Calculations on ytterbium telluride (Fm-3m, #225) with r2SCAN+rVV10 yield a ρ of 8.27 g/cc, an energy above the convex hull of competing phases of -224 meV atom⁻¹ and a cohesive energy per atom of 4.21 eV atom⁻¹.
Calculations on RaAu<sub>2</sub>SiS<sub>4</sub> (I222, #23) with DFT (r2SCAN) yield a ρ of 6.30 g/cc, an energy above the convex hull of competing phases of 5 meV atom⁻¹ and a cohesive energy per atom of 4.08 eV atom⁻¹.
Calculations on Ag<sub>2</sub>NiO<sub>3</sub> (Cm, #8) with DFT (r2SCAN) yield a ρ of 7.47 g/cc, an energy above the convex hull of competing phases of 95 meV atom⁻¹ and a cohesive energy per atom of 3.63 eV atom⁻¹.
With DFT (r2SCAN), we obtain for Ni<sub>2</sub>Cu<sub>5</sub>Be (P4/mmm, #123) a ρ of 8.70 g/cc, an energy above the convex hull of competing phases of 12 meV atom⁻¹, a cohesive energy per atom of 4.18 eV atom⁻¹ and a density of states at the Fermi level of 0.36 per eV per atom.
Calculations on Mg2SeS (P-4m2) with DFT (r2SCAN) yield a ρ of 2.71 g/cc, an energy above the convex hull of competing phases of 26 meV atom⁻¹ and a cohesive energy per atom of 3.77 eV atom⁻¹.
Calculations on SrTi<sub>2</sub>SnO<sub>6</sub> (R32, #155) with DFT (r2SCAN) yield a ρ of 5.54 g/cc and a cohesive energy per atom of 6.05 eV atom⁻¹.
Calculations on Na<sub>2</sub>As (P-62m, #189) with DFT (r2SCAN) yield a ρ of 3.01 g/cc, an energy above the convex hull of competing phases of 86 meV atom⁻¹, a cohesive energy per atom of 2.14 eV atom⁻¹ and a density of states at the Fermi level of 0.32 per eV per atom.
With r2SCAN+D4, we obtain for hafnium dichloride (P6<sub>3</sub>/mmc, #194) a ρ of 6.52 g/cc and an energy above the convex hull of competing phases of 26 meV atom⁻¹.
With DFT (r2SCAN), we obtain for Cu6Sn4Si6P12S (I-43m) a ρ of 4.38 g/cc, an energy above the convex hull of competing phases of 33 meV atom⁻¹ and a cohesive energy per atom of 3.93 eV atom⁻¹.
With r2SCAN+U, we obtain for Bi<sub>4</sub>Ni<sub>2</sub>O<sub>9</sub> (P2<sub>1</sub>/c, #14) a ρ of 9.32 g/cc and an energy above the convex hull of competing phases of 45 meV atom⁻¹.
Calculations on Tc<sub>7</sub>C (R-3, #148) with DFT (r2SCAN) yield a ρ of 10.94 g/cc, an energy above the convex hull of competing phases of 44 meV atom⁻¹, a cohesive energy per atom of 6.42 eV atom⁻¹ and a density of states at the Fermi level of 0.95 per eV per atom.
With r2SCAN+rVV10, we obtain for phosphorus trioxide (P2<sub>1</sub>/c, #14) a ρ of 2.61 g/cc, an energy above the convex hull of competing phases of 165 meV atom⁻¹ and a cohesive energy per atom of 4.78 eV atom⁻¹. Experiment gives P2O3 (monoclinic, P21/m) a density of 2.135 g/cm³. Experiment gives P4O6 (P21/m) a cohesive energy of 4393.7 kJ/mol (298 K).
Calculations on Hf<sub>4</sub>Si<sub>3</sub>AsTe<sub>4</sub> (P-42m, #111) with DFT (PBEsol) yield a ρ of 8.81 g/cc, an energy above the convex hull of competing phases of 8 meV atom⁻¹ and a density of states at the Fermi level of 0.22 per eV per atom.
With r2SCAN+rVV10, we obtain for Sn<sub>4</sub>TeSe<sub>3</sub> (Pm, #6) a ρ of 6.10 g/cc, an energy above the convex hull of competing phases of 14 meV atom⁻¹ and a cohesive energy per atom of 3.47 eV atom⁻¹.
Calculations on PbSb<sub>2</sub>Te<sub>4</sub> (R-3m, #166) with r2SCAN+rVV10 yield a ρ of 6.87 g/cc, an energy above the convex hull of competing phases of 7 meV atom⁻¹ and a cohesive energy per atom of 2.90 eV atom⁻¹.
Calculations on LaOTe<sub>2</sub> (Cmcm, #63) with r2SCAN+rVV10 yield a ρ of 6.38 g/cc, an energy above the convex hull of competing phases of 102 meV atom⁻¹, a cohesive energy per atom of 5.01 eV atom⁻¹ and a density of states at the Fermi level of 0.19 per eV per atom.
Calculations on BiRu<sub>2</sub>O<sub>7</sub> (I2<sub>1</sub>2<sub>1</sub>2<sub>1</sub>, #24) with DFT (r2SCAN) yield a ρ of 6.58 g/cc, an energy above the convex hull of competing phases of 94 meV atom⁻¹, a cohesive energy per atom of 4.46 eV atom⁻¹ and a density of states at the Fermi level of 0.17 per eV per atom.
Calculations on GeSi<sub>4</sub>S<sub>6</sub> (F-43m, #216) with DFT (r2SCAN) yield a ρ of 2.30 g/cc, an energy above the convex hull of competing phases of 40 meV atom⁻¹ and a cohesive energy per atom of 4.24 eV atom⁻¹.
Calculations on tripod kagome Nd<sub>3</sub>Mg<sub>2</sub>Sb<sub>3</sub>O<sub>14</sub> with DFT (r2SCAN) yield a ρ of 6.34 g/cc and an energy above the convex hull of competing phases of -29 meV atom⁻¹.
With DFT (r2SCAN), we obtain for K<sub>3</sub>AgCO<sub>3</sub> (P6<sub>3</sub>/mmc, #194) a ρ of 2.21 g/cc, an energy above the convex hull of competing phases of 294 meV atom⁻¹, a cohesive energy per atom of 3.84 eV atom⁻¹ and a density of states at the Fermi level of 0.18 per eV per atom.
With r2SCAN+rVV10, we obtain for cobalt(II) telluride (F-43m, #216) a ρ of 6.02 g/cc and a cohesive energy per atom of 3.70 eV atom⁻¹. Experimentally, CoTe (B8, P63/mmc) has a density of 8.77 g/cm³.
With DFT (r2SCAN), we obtain for MoC<sub>6</sub> (R-3m, #166) (spin polarisation off) a ρ of 5.07 g/cc, a cohesive energy per atom of 6.46 eV atom⁻¹ and a density of states at the Fermi level of 0.057 per eV per atom.
Calculations on AuIn<sub>5</sub>Te<sub>8</sub> (P-42m, #111) with r2SCAN+rVV10 yield a ρ of 6.12 g/cc, an energy above the convex hull of competing phases of 3 meV atom⁻¹ and a cohesive energy per atom of 3.00 eV atom⁻¹.
Calculations on Ni<sub>4</sub>Al<sub>3</sub>Ge (Im-3m, #229) with DFT (r2SCAN) yield a ρ of 6.84 g/cc, an energy above the convex hull of competing phases of 52 meV atom⁻¹, a cohesive energy per atom of 4.68 eV atom⁻¹ and a density of states at the Fermi level of 0.33 per eV per atom.